Crystal & Case & Functional & Remark & Result \\
\hline
bare Mo(110) & reaction Si(NCO)4 → Si(NCO)3* + NCO* at a full inhibitor layer of aniline (bound by aniline → C6H6N* + ½ H2; 2.6 per nm²), 1.54 nm² cell & optB88-vdW//r2SCAN+rVV10 & not checked against measurements; an unconfirmed saddle & E$_{TS}$ relative to the separated reactants 1.02 eV; activation barrier from the adsorbed state 1.88 eV; shift of the transition-state energy by the inhibitor, inhibited less uninhibited surface, each at its best site 4.46 eV \\
OH-terminated amorphous HfO$_2$ (6.7 OH nm⁻²) & reaction HfCl4 → HfCl3* + Cl* at a full inhibitor layer of pinacolborane (bound by HBpin + H* → BC6H12O2* + H2; 3.3 per nm²), less one molecule per cell,, 1.19 nm² surface unit cell & rev-vdW-DF2//r2SCAN+rVV10 & not checked against measurements; one patch of a glass that a learned potential made; the top may be a constrained point on the way into the layer & E$_{TS}$ relative to the separated reactants -0.30 eV; shift of the transition-state energy by the inhibitor, inhibited less uninhibited surface, each at its best site 1.46 eV \\
bare TiN(100) & reaction [C4H9S]* + Si2Cl6 → Cl* + [C4H9S]Si(SiCl3)Cl2 at a full inhibitor layer of butanethiol (bound by BuSH → C4H9S* + ½ H2; 5.6 per nm²), less one molecule per cell,, 1.78 nm² cell & rev-vdW-DF2//r2SCAN+rVV10 & not checked against measurements; the reference layer relaxed to a lower form & E$_{TS}$ relative to the separated reactants 1.79 eV; activation barrier from the adsorbed state 2.20 eV \\
clean C54-TiSi$_2$(001) surface & reaction MoCl5 → MoCl4* + Cl* at a full inhibitor layer of ethanol (bound by EtOH → C2H5O* + H*; 5.1 per nm²), less one molecule per cell,, 1.57 nm² surface unit cell & r2SCAN+rVV10 & not checked against measurements; the inhibitors move aside, over an unknown barrier; the slab has a lower form; the top may be a constrained point on the way into the layer & E$_{TS}$ relative to the separated reactants -1.23 eV; shift of the transition-state energy by the inhibitor, inhibited less uninhibited surface, each at its best site 6.03 eV \\
distorted cubic TaN(100), bare & reaction Ru(C6H6)(chd) → C12H13Ru* + H* (by C-H scission, on the surface's metal atoms; Ru(C6H6)(chd) = (benzene)(1,3-cyclohexadiene)ruthenium), 1.54 nm² surface unit cell & r2SCAN+rVV10 & this method missed its lab check on barriers; a higher saddle may lie on the way; a lower path may exist; a structure isn't fully relaxed; the ideal slab's distortion is peculiar to this cell & E$_{TS}$ relative to the separated reactants -1.56 eV \\
bare Cu(100) surface & reaction Ru(EtCp)2 → C14H17Ru* + H* (by C-H scission; Ru(EtCp)2 = bis(ethylcyclopentadienyl)ruthenium), 1.01 nm² surface unit cell & rev-vdW-DF2//r2SCAN+rVV10 & r2SCAN+rVV10 missed its lab check on barriers & E$_{TS}$ relative to the separated reactants 0.29 eV \\
bare Co(0001) & reaction CoCp(CO)2 → Co(CO)2* + C5H5* (CoCp(CO)2 = dicarbonyl(cyclopentadienyl)cobalt) at a full inhibitor layer of (dimethylamino)trimethylsilane (bound by SiMe3(NMe2) → SiC5H14N* + ½ H2; 2.0 per nm²), less one molecule per cell,, 1.47 nm² cell & rev-vdW-DF2//r2SCAN+rVV10 & not checked against measurements; from a constrained structure, not a true saddle; other bonds change too & E$_{TS}$ relative to the separated reactants -1.56 eV; activation barrier from the adsorbed state 1.15 eV; shift of the transition-state energy by the inhibitor, inhibited less uninhibited surface, each at its best site 0.68 eV \\
amorphous SiO2 with 4.1 OH per nm² & reaction [C8H17O3P]H* + Ru(EtCp)2 → [C8H17O3P]Ru(EtCp)* + EtCpH (Ru(EtCp)2 = bis(ethylcyclopentadienyl)ruthenium) at a full inhibitor layer of octylphosphonic acid (bound by OctPO3H2 + OH* → PC8H18O3* + H2O; 4.1 per nm²), less one molecule per cell,, 1.45 nm² cell & ωB97M-V//r2SCAN+rVV10 & not checked against measurements; a higher saddle may lie on the way; from a constrained structure, not a true saddle; one patch of a glass that a learned potential made; the reference layer relaxed to a lower form; the slab has a lower form & E$_{TS}$ relative to the separated reactants 2.22 eV; activation barrier from the adsorbed state 3.09 eV \\
bare Pt(111) & reaction Ru(EtCp)(dmpd) → C14H19Ru* + H* (by C-H scission; Ru(EtCp)(dmpd) = (2,4-dimethylpentadienyl)(ethylcyclopentadienyl)ruthenium), 1.07 nm² cell & RPBE//r2SCAN+rVV10 & r2SCAN+rVV10 missed its lab check on barriers; a higher saddle may lie on the way; crowded by its periodic images; its electronic state is in doubt & E$_{TS}$ relative to the separated reactants 1.41 eV \\
bare W(110) & reaction ZrCp(NMe2)3 → C11H22N3Zr* + H* (by C-H scission; ZrCp(NMe2)3 = (cyclopentadienyl)tris(dimethylamido)zirconium) at a full inhibitor layer of butanethiol (bound by BuSH → C4H9S* + ½ H2; 6.1 per nm²), less one molecule per cell,, 1.48 nm² cell & optB88-vdW//r2SCAN+rVV10 & not checked against measurements; from a constrained structure, not a true saddle; the reference layer relaxed to a lower form & E$_{TS}$ relative to the separated reactants 4.37 eV; activation barrier from the adsorbed state 5.21 eV; shift of the transition-state energy by the inhibitor, inhibited less uninhibited surface, each at its best site 7.19 eV \\
a-WO$_3$ surface (4.1 OH nm⁻²) representing the native oxide of tungsten & reaction O-[C5H13O2Si]* + MoCl5 → O-MoCl4* + [C5H13O2Si]Cl at a full inhibitor layer of trimethoxy(propyl)silane (bound by Si(nPr)(OMe)3 + H* → SiC5H13O2* + CH4O; 2.0 per nm²), less one molecule per cell,, 1.46 nm² surface unit cell & HSE06-D3(BJ)//r2SCAN+rVV10 & not checked against measurements; an unconfirmed saddle; one patch of a glass that a learned potential made & E$_{TS}$ relative to the separated reactants 0.23 eV; activation barrier from the adsorbed state 1.29 eV \\
wurtzite ZnO(0001) surface hydroxylated with 5.6 OH/nm² at bridging sites & reaction [C6H5N]H* + MoCl5 → [C6H5N]MoCl4* + HCl at a full inhibitor layer of aniline (bound by aniline + OH* → C6H6N* + H2O; 4.9 per nm²), 1.44 nm² surface unit cell & r2SCAN+rVV10 & not checked against measurements; from a constrained structure, not a true saddle; the polar slab has an unscreened field & E$_{TS}$ relative to the separated reactants 3.18 eV \\
hydroxylated rutile SnO$_2$ (110) slab with 4.7 terminal OH/nm² and 4.7 bridging OH/nm² & reaction O-[C3H9Si]* + HfCl4 → O-HfCl3* + [C3H9Si]Cl at a full inhibitor layer of (dimethylamino)trimethylsilane (bound by SiMe3(NMe2) + H* → SiC3H9* + C2H7N; 2.3 per nm²), less one molecule per cell,, 1.29 nm² surface unit cell & HSE06-D3(BJ)//r2SCAN+rVV10 & not checked against measurements; from a constrained structure, not a true saddle; sensitive to the slab's thickness & E$_{TS}$ relative to the separated reactants 0.45 eV; activation barrier from the adsorbed state 2.52 eV \\
bare NiSi(010), in the setting Pnma, whose b is the shortest axis & reaction Ru(EtCp)2 → Ru(EtCp)* + EtCp* (Ru(EtCp)2 = bis(ethylcyclopentadienyl)ruthenium) at a full inhibitor layer of butanethiol (bound by BuSH → C4H9S* + H*; 4.4 per nm²), 1.13 nm² cell & r2SCAN+rVV10 & not checked against measurements; a structure isn't fully relaxed; a surface atom is drawn up, over an unknown barrier; from a constrained structure, not a true saddle; other bonds change too; the inhibitors move aside, over an unknown barrier; the slab has a lower form & E$_{TS}$ relative to the separated reactants 5.74 eV; activation barrier from the adsorbed state 6.56 eV; shift of the transition-state energy by the inhibitor, inhibited less uninhibited surface, each at its best site 7.62 eV \\
hydroxylated m-ZrO$_2$(-111) with 4.5 bridging OH/nm² & reaction Zr(NMe2)4 → Zr(NMe2)3* + NMe2* (Zr(NMe2)4 = tetrakis(dimethylamido)zirconium) at a full inhibitor layer of butanethiol (bound by BuSH + OH* → C4H9S* + H2O; 3.0 per nm²), less one molecule per cell,, 1.33 nm² surface unit cell & ωB97M-V//r2SCAN+rVV10 & not checked against measurements; a lower path may exist; the top may be a constrained point on the way into the layer; the top of the way in, as none of the reaction's own was located & E$_{TS}$ relative to the separated reactants -1.06 eV; shift of the transition-state energy by the inhibitor, inhibited less uninhibited surface, each at its best site 0.84 eV \\
bare Ru(0001) surface & reaction Ru(tmm)(CO)3 → Ru(tmm)(CO)2* + CO* (Ru(tmm)(CO)3 = tricarbonyl(trimethylenemethane)ruthenium) at a full inhibitor layer of imidazole (bound by imidazole → C3H3N2* + ½ H2; 4.4 per nm²), less one molecule per cell,, 1.57 nm² surface unit cell & rev-vdW-DF2//r2SCAN+rVV10 & not checked against measurements; the inhibitors move aside, over an unknown barrier; the top may be a constrained point on the way into the layer & E$_{TS}$ relative to the separated reactants 0.61 eV; shift of the transition-state energy by the inhibitor, inhibited less uninhibited surface, each at its best site 3.95 eV \\
amorphous Ta2O5 with 4.7 OH per nm², carrying the product of O-H* + MoO2Br2 → O-MoO2Br* + HBr & reaction MoO2Br* + H2 → MoHO2* + HBr, 1.27 nm² cell & HSE06-D3(BJ)//r2SCAN+rVV10 & not checked against measurements; one patch of a glass that a learned potential made; the precursor's own reaction is doubtful; the slab has a lower form & E$_{TS}$ relative to the separated reactants 1.44 eV; reaction energy from the separated reactants to the adsorbed products 1.04 eV; ΔE, separated reactants → separated products 1.46 eV; by-product desorption energy 0.43 eV \\
Cu$_2$O(100) with 5.6 bridging OH/nm² (model of native copper oxide) & reaction O-H* + MoO2(acac)2 → O-MoO2(acac)* + Hacac (MoO2(acac)2 = bis(acetylacetonato)dioxomolybdenum), 1.43 nm² surface unit cell & HSE06-D3(BJ)//r2SCAN+rVV10 & r2SCAN+rVV10 missed its lab check on barriers; a lower path may exist; crowded by its periodic images; the saddle covers only part of the step & E$_{TS}$ relative to the separated reactants -1.04 eV \\